Computed values

gas-phase reaction WMe6 + NH3 → WMe5(NH2) + CH4
functional: transition-state theory on ωB97M(2)//PBE0-D3(BJ)
remark: not checked against measurements; the barrier from the reactants' complex may be much higher
log10 of the rate per molecule in s⁻¹ under 100 Pa of the co-reactant (200 °C): -5.1
log10 of the rate per molecule in s⁻¹ under 100 Pa of the co-reactant (300 °C): -3.9
log10 of the rate per molecule in s⁻¹ under 100 Pa of the co-reactant (400 °C): -3.0

the gas-phase reaction P(OMe)3 + NH3 → P(NH2)(OMe)2 + MeOH
functional: transition-state theory on r²SCAN-D4//PBE0-D3(BJ)
remark: not checked against measurements; the barrier from the reactants' complex may be much higher
log10 of the rate per molecule in s⁻¹ under 100 Pa of the co-reactant (200 °C): -18.1
log10 of the rate per molecule in s⁻¹ under 100 Pa of the co-reactant (300 °C): -14.6
log10 of the rate per molecule in s⁻¹ under 100 Pa of the co-reactant (400 °C): -12.1

the gas-phase reaction Si2H6 + HF → SiH2(SiH3)F + H2
functional: transition-state theory on ωB97M-V//PBE0-D3(BJ)
remark: not checked against measurements; the barrier from the reactants' complex may be much higher
log10 of the rate per molecule in s⁻¹ under 100 Pa of the co-reactant (200 °C): -10.4
log10 of the rate per molecule in s⁻¹ under 100 Pa of the co-reactant (300 °C): -7.9
log10 of the rate per molecule in s⁻¹ under 100 Pa of the co-reactant (400 °C): -6.1

gas-phase reaction Ru(dmpd)2 + NH3 → Ru(dmpd)(NH2) + Hdmpd, dmpd: 2,4-dimethylpentadienyl
functional: transition-state theory on ωB97M(2)//PBE0-D3(BJ)
remark: not checked against measurements; the saddle lies below the separated products; the barrier from the reactants' complex may be much higher
log10 of the rate per molecule in s⁻¹ under 100 Pa of the co-reactant (200 °C): -11.3
log10 of the rate per molecule in s⁻¹ under 100 Pa of the co-reactant (300 °C): -7.4
log10 of the rate per molecule in s⁻¹ under 100 Pa of the co-reactant (400 °C): -4.8

gas-phase reaction Zr(MeCp)2Me(OMe) + NH3 → Zr(MeCp)Me(NH2)(OMe) + MeCpH
functional: transition-state theory on ωB97M-V//PBE0-D3(BJ)
remark: not checked against measurements; the barrier from the reactants' complex may be much higher
log10 of the rate per molecule in s⁻¹ under 100 Pa of the co-reactant (200 °C): -13.7
log10 of the rate per molecule in s⁻¹ under 100 Pa of the co-reactant (300 °C): -10.9
log10 of the rate per molecule in s⁻¹ under 100 Pa of the co-reactant (400 °C): -8.9

gas-phase reaction AlMe2(OiPr) + HF → AlMe2F + iPrOH
functional: transition-state theory on ωB97M(2)//PBE0-D3(BJ)
remark: not checked against measurements; the reactants first form a complex; the barrier from the reactants' complex may be much higher
log10 of the rate per molecule in s⁻¹ under 100 Pa of the co-reactant (200 °C): 6.7
log10 of the rate per molecule in s⁻¹ under 100 Pa of the co-reactant (300 °C): 6.0
log10 of the rate per molecule in s⁻¹ under 100 Pa of the co-reactant (400 °C): 5.5

gas-phase reaction PH3 + NH3 → PH2(NH2) + H2
functional: transition-state theory on CCSD(T)//PBE0-D3(BJ)
remark: not checked against measurements; the barrier from the reactants' complex may be much higher
log10 of the rate per molecule in s⁻¹ under 100 Pa of the co-reactant (200 °C): -26.8
log10 of the rate per molecule in s⁻¹ under 100 Pa of the co-reactant (300 °C): -21.5
log10 of the rate per molecule in s⁻¹ under 100 Pa of the co-reactant (400 °C): -17.8

the gas-phase reaction TiCp(NMe2)3 + H2 → TiCpH(NMe2)2 + HNMe2
functional: transition-state theory on CCSD(T)//PBE0-D3(BJ)
remark: not checked against measurements
log10 of the rate per molecule in s⁻¹ under 100 Pa of the co-reactant (200 °C): -11.1
log10 of the rate per molecule in s⁻¹ under 100 Pa of the co-reactant (300 °C): -8.6
log10 of the rate per molecule in s⁻¹ under 100 Pa of the co-reactant (400 °C): -6.9

gas-phase reaction HfCl4 + H2O → HfCl3(OH) + HCl
functional: transition-state theory on PBE0-D3(BJ)
remark: not checked against measurements; the saddle lies below the separated products; the barrier from the reactants' complex may be much higher
log10 of the rate per molecule in s⁻¹ under 100 Pa of the co-reactant (200 °C): 1.8
log10 of the rate per molecule in s⁻¹ under 100 Pa of the co-reactant (300 °C): 2.1
log10 of the rate per molecule in s⁻¹ under 100 Pa of the co-reactant (400 °C): 2.4

the gas-phase reaction RuCpEt(CO)2 + H2 → RuCpH(CO)2 + C2H6
functional: transition-state theory on ωB97M(2)//PBE0-D3(BJ)
remark: not checked against measurements; oxidative addition wasn't searched
log10 of the rate per molecule in s⁻¹ under 100 Pa of the co-reactant (200 °C): -19.0
log10 of the rate per molecule in s⁻¹ under 100 Pa of the co-reactant (300 °C): -14.9
log10 of the rate per molecule in s⁻¹ under 100 Pa of the co-reactant (400 °C): -12.1

gas-phase reaction TiCp(OMe)3 + H2O → TiCp(OH)(OMe)2 + MeOH
functional: transition-state theory on ωB97M-V//PBE0-D3(BJ)
remark: not checked against measurements; the barrier from the reactants' complex may be much higher
log10 of the rate per molecule in s⁻¹ under 100 Pa of the co-reactant (200 °C): -2.0
log10 of the rate per molecule in s⁻¹ under 100 Pa of the co-reactant (300 °C): -1.3
log10 of the rate per molecule in s⁻¹ under 100 Pa of the co-reactant (400 °C): -0.9

gas-phase reaction Ba(dmap)2 + H2O → Ba(OH)(dmap) + Hdmap, dmap: 1-dimethylamino-2-propoxo
functional: transition-state theory on r²SCAN-D4//PBE0-D3(BJ)
remark: not checked against measurements; the saddle lies below the separated products; the reactants first form a complex; the barrier from the reactants' complex may be much higher
log10 of the rate per molecule in s⁻¹ under 100 Pa of the co-reactant (200 °C): 5.7
log10 of the rate per molecule in s⁻¹ under 100 Pa of the co-reactant (300 °C): 6.5

the gas-phase reaction SbH3 + NH3 → SbH2(NH2) + H2
functional: transition-state theory on CCSD(T)//PBE0-D3(BJ)
remark: not checked against measurements; the barrier from the reactants' complex may be much higher
log10 of the rate per molecule in s⁻¹ under 100 Pa of the co-reactant (200 °C): -18.1
log10 of the rate per molecule in s⁻¹ under 100 Pa of the co-reactant (300 °C): -14.3
log10 of the rate per molecule in s⁻¹ under 100 Pa of the co-reactant (400 °C): -11.6

the gas-phase reaction SiMe3Cl + NH3 → SiMe2Cl(NH2) + CH4
functional: transition-state theory on PBE0-D3(BJ)
remark: not checked against measurements; the barrier from the reactants' complex may be much higher
log10 of the rate per molecule in s⁻¹ under 100 Pa of the co-reactant (200 °C): -21.2
log10 of the rate per molecule in s⁻¹ under 100 Pa of the co-reactant (300 °C): -17.0
log10 of the rate per molecule in s⁻¹ under 100 Pa of the co-reactant (400 °C): -14.1

the gas-phase reaction TaBr5 + HF → TaFBr4 + HBr
functional: transition-state theory on ωB97M(2)//PBE0-D3(BJ)
remark: not checked against measurements; the reactants first form a complex; the barrier from the reactants' complex may be much higher
log10 of the rate per molecule in s⁻¹ under 100 Pa of the co-reactant (200 °C): 2.3
log10 of the rate per molecule in s⁻¹ under 100 Pa of the co-reactant (300 °C): 2.4
log10 of the rate per molecule in s⁻¹ under 100 Pa of the co-reactant (400 °C): 2.5

the gas-phase reaction SiHMe(OEt)2 + HF → SiHF(OEt)2 + CH4
functional: transition-state theory on r²SCAN-D4//PBE0-D3(BJ)
remark: not checked against measurements; the barrier from the reactants' complex may be much higher
log10 of the rate per molecule in s⁻¹ under 100 Pa of the co-reactant (200 °C): -10.5
log10 of the rate per molecule in s⁻¹ under 100 Pa of the co-reactant (300 °C): -8.4
log10 of the rate per molecule in s⁻¹ under 100 Pa of the co-reactant (400 °C): -6.8

gas-phase reaction Mg(NMe2)2 + NH3 → Mg(NH2)(NMe2) + HNMe2
functional: transition-state theory on ωB97M(2)//PBE0-D3(BJ)
remark: not checked against measurements; the saddle lies below the separated products; the reactants first form a complex; the barrier from the reactants' complex may be much higher
log10 of the rate per molecule in s⁻¹ under 100 Pa of the co-reactant (400 °C): 6.8

gas-phase reaction MoOF3 + NH3 → MoOF2(NH2) + HF
functional: transition-state theory on ωB97M-V//PBE0-D3(BJ)
remark: not checked against measurements; the saddle lies below the separated products; the barrier from the reactants' complex may be much higher
log10 of the rate per molecule in s⁻¹ under 100 Pa of the co-reactant (200 °C): 0.1
log10 of the rate per molecule in s⁻¹ under 100 Pa of the co-reactant (300 °C): 0.5
log10 of the rate per molecule in s⁻¹ under 100 Pa of the co-reactant (400 °C): 0.8

gas-phase reaction MoBr4 + H2 → MoHBr3 + HBr
functional: transition-state theory on PBE0-D3(BJ)//ωB97M-V
remark: not checked against measurements; the saddle lies below the separated products; oxidative addition wasn't searched
log10 of the rate per molecule in s⁻¹ under 100 Pa of the co-reactant (200 °C): -7.1
log10 of the rate per molecule in s⁻¹ under 100 Pa of the co-reactant (300 °C): -5.0
log10 of the rate per molecule in s⁻¹ under 100 Pa of the co-reactant (400 °C): -3.5

gas-phase reaction GeEt4 + H2O → GeEt3(OH) + C2H6
functional: transition-state theory on PBE0-D3(BJ)
remark: not checked against measurements; the barrier from the reactants' complex may be much higher
log10 of the rate per molecule in s⁻¹ under 100 Pa of the co-reactant (200 °C): -19.8
log10 of the rate per molecule in s⁻¹ under 100 Pa of the co-reactant (300 °C): -15.8
log10 of the rate per molecule in s⁻¹ under 100 Pa of the co-reactant (400 °C): -12.9

the gas-phase reaction SiPh(OMe)3 + H2O → SiPh(OH)(OMe)2 + MeOH
functional: transition-state theory on CCSD(T)//PBE0-D3(BJ)
remark: not checked against measurements; the barrier from the reactants' complex may be much higher
log10 of the rate per molecule in s⁻¹ under 100 Pa of the co-reactant (200 °C): -9.9
log10 of the rate per molecule in s⁻¹ under 100 Pa of the co-reactant (300 °C): -8.0
log10 of the rate per molecule in s⁻¹ under 100 Pa of the co-reactant (400 °C): -6.5

the gas-phase reaction SiMe3(OEt) + H2O → SiMe3(OH) + EtOH
functional: transition-state theory on ωB97M-V//PBE0-D3(BJ)
remark: not checked against measurements; the barrier from the reactants' complex may be much higher
log10 of the rate per molecule in s⁻¹ under 100 Pa of the co-reactant (200 °C): -11.8
log10 of the rate per molecule in s⁻¹ under 100 Pa of the co-reactant (300 °C): -9.4
log10 of the rate per molecule in s⁻¹ under 100 Pa of the co-reactant (400 °C): -7.7

gas-phase reaction SiH3Me + H2O → SiH3(OH) + CH4
functional: transition-state theory on CCSD(T)//PBE0-D3(BJ)
remark: not checked against measurements; the barrier from the reactants' complex may be much higher
log10 of the rate per molecule in s⁻¹ under 100 Pa of the co-reactant (200 °C): -18.9
log10 of the rate per molecule in s⁻¹ under 100 Pa of the co-reactant (300 °C): -15.0
log10 of the rate per molecule in s⁻¹ under 100 Pa of the co-reactant (400 °C): -12.3

gas-phase reaction In(NEt2)3 + H2S → In(NEt2)2(SH) + HNEt2
functional: transition-state theory on ωB97M(2)//ωB97M-V
remark: not checked against measurements; the reactants first form a complex; the barrier from the reactants' complex may be much higher
log10 of the rate per molecule in s⁻¹ under 100 Pa of the co-reactant (200 °C): 3.5
log10 of the rate per molecule in s⁻¹ under 100 Pa of the co-reactant (300 °C): 3.1
log10 of the rate per molecule in s⁻¹ under 100 Pa of the co-reactant (400 °C): 2.8

gas-phase reaction Si(OiPr)4 + NH3 → Si(NH2)(OiPr)3 + iPrOH
functional: transition-state theory on ωB97M(2)//PBE0-D3(BJ)
remark: not checked against measurements; the barrier from the reactants' complex may be much higher
log10 of the rate per molecule in s⁻¹ under 100 Pa of the co-reactant (200 °C): -12.6
log10 of the rate per molecule in s⁻¹ under 100 Pa of the co-reactant (300 °C): -10.0
log10 of the rate per molecule in s⁻¹ under 100 Pa of the co-reactant (400 °C): -8.2

the gas-phase reaction Al(iPr)3 + NH3 → Al(iPr)2(NH2) + C3H8
functional: transition-state theory on ωB97M-V//PBE0-D3(BJ)
remark: not checked against measurements; the barrier from the reactants' complex may be much higher
log10 of the rate per molecule in s⁻¹ under 100 Pa of the co-reactant (200 °C): 1.0
log10 of the rate per molecule in s⁻¹ under 100 Pa of the co-reactant (300 °C): 1.2
log10 of the rate per molecule in s⁻¹ under 100 Pa of the co-reactant (400 °C): 1.3

gas-phase reaction Rh(Me-amd)(CO)2 + NH3 → Rh(NH2)(CO)2 + HMe-amd, Me-amd: N,N'-dimethylacetamidinato
functional: transition-state theory on CCSD(T)//PBE0-D3(BJ)
remark: not checked against measurements; the saddle lies below the separated products; the reactants first form a complex; the barrier from the reactants' complex may be much higher
log10 of the rate per molecule in s⁻¹ under 100 Pa of the co-reactant (200 °C): -6.7
log10 of the rate per molecule in s⁻¹ under 100 Pa of the co-reactant (300 °C): -3.9
log10 of the rate per molecule in s⁻¹ under 100 Pa of the co-reactant (400 °C): -2.0

gas-phase reaction Rh(iPr-amd)(cod) + H2 → RhH(cod) + HiPr-amd, cod: 1,5-cyclooctadiene, iPr-amd: N,N'-diisopropylacetamidinato
functional: transition-state theory on r²SCAN-D4//PBE0-D3(BJ)
remark: not checked against measurements; the saddle lies below the separated products; oxidative addition wasn't searched
log10 of the rate per molecule in s⁻¹ under 100 Pa of the co-reactant (200 °C): -3.8
log10 of the rate per molecule in s⁻¹ under 100 Pa of the co-reactant (300 °C): -2.4
log10 of the rate per molecule in s⁻¹ under 100 Pa of the co-reactant (400 °C): -1.5

gas-phase reaction AlH3(NMe3) + H2O → AlH2(OH)(NMe3) + H2
functional: transition-state theory on ωB97M(2)//PBE0-D3(BJ)
remark: not checked against measurements; the barrier from the reactants' complex may be much higher
log10 of the rate per molecule in s⁻¹ under 100 Pa of the co-reactant (200 °C): -1.2
log10 of the rate per molecule in s⁻¹ under 100 Pa of the co-reactant (300 °C): -0.5
log10 of the rate per molecule in s⁻¹ under 100 Pa of the co-reactant (400 °C): 0.0

gas-phase reaction Ta(OEt)5 + H2O → Ta(OH)(OEt)4 + EtOH
functional: transition-state theory on r²SCAN-D4//PBE0-D3(BJ)
remark: not checked against measurements; the saddle lies below the separated products; the reactants first form a complex; the barrier from the reactants' complex may be much higher
log10 of the rate per molecule in s⁻¹ under 100 Pa of the co-reactant (200 °C): 4.0
log10 of the rate per molecule in s⁻¹ under 100 Pa of the co-reactant (300 °C): 3.6
log10 of the rate per molecule in s⁻¹ under 100 Pa of the co-reactant (400 °C): 3.4

gas-phase reaction AlMeCl2 + H2O → AlMeCl(OH) + HCl
functional: transition-state theory on PBE0-D3(BJ)//ωB97M-V
remark: not checked against measurements; the saddle lies below the separated products; the reactants first form a complex; the barrier from the reactants' complex may be much higher
log10 of the rate per molecule in s⁻¹ under 100 Pa of the co-reactant (200 °C): 3.7
log10 of the rate per molecule in s⁻¹ under 100 Pa of the co-reactant (300 °C): 3.5
log10 of the rate per molecule in s⁻¹ under 100 Pa of the co-reactant (400 °C): 3.4

the gas-phase reaction TiCp2Me2 + HF → TiCpMe2F + CpH
functional: transition-state theory on PBE0-D3(BJ)
remark: not checked against measurements; the barrier from the reactants' complex may be much higher
log10 of the rate per molecule in s⁻¹ under 100 Pa of the co-reactant (200 °C): -4.0
log10 of the rate per molecule in s⁻¹ under 100 Pa of the co-reactant (300 °C): -2.8
log10 of the rate per molecule in s⁻¹ under 100 Pa of the co-reactant (400 °C): -1.9